DFT results

Within MACE-MPA-0+D3(BJ) (machine-learned potential), neutral Li at an interstitial site in Al8Se7S (space group Cm) (32-atom cell, from the pure elements) is found to have an E_form of -1.31 eV.
Hf5TiCr2N8 (hafnium titanium chromium nitride) (space group I4/mmm) was studied in r2SCAN, where its DOS within ~0.4 eV of EF equals 0.325 states/eV per atom, its spin polarization ratio near the Fermi energy equals 18.44 %, its largest local magnetic moment (spin contribution) equals 3.051 Bohr magnetons and its enthalpy of mixing ΔH_mix from the P4/mmm end members Ti3CrN4 and Hf3CrN4 equals 2.276 meV atom⁻¹.